DFT (r2SCAN) run on trigonal BiGaSeO6 (space group P-31c) finished: mean Bi on-site force constant = 141 N/m, mean Ga on-site force constant = 299 N/m, mean Se on-site force constant = 626 N/m, mean O on-site force constant = 225 N/m
DFT (r2SCAN) run on tetragonal YPd2Ge2 (space group I4/mmm) finished: resistivity ρ at 300 K = 20.0 uOhm cm